First-principles data

With r2SCAN meta-GGA, we obtain for an O vacancy in a stack of monoclinic HfO2(010) between TiN(001) electrodes with 7.5 more O per nm² (1.6 Å from the electrode's outer plane at interface 1, at a site bonded to 1 Hf + 1 Ti, 9.4×10¹³ per cm²) (remark: one site in one model; only metastable here; only its sign was checked against measurements) a shift of the metal/oxide barrier for electrons (positive toward higher effective work function) of -0.21 eV.